First-principles data

Na$_{2}$La$_{2}$BiCl$_{5}$ (I4/mmm, no. 139) by r2SCAN-L (remark: doubtful: the gap is so narrow that the bands may be inverted) => hole effective mass m$_{h}$* harmonically averaged over directions 0.223 m_0
Ti$_{3}$Co$_{4}$ (I4/mmm, no. 139) by GGA-PBEsol (remark: doubtful: two programs disagree under PBEsol) => spin polarisation in the vicinity of the Fermi level -46.17 %